Computed values

[HSE12] AuSrSi (P63/mmc): computed band gap = 0.00 eV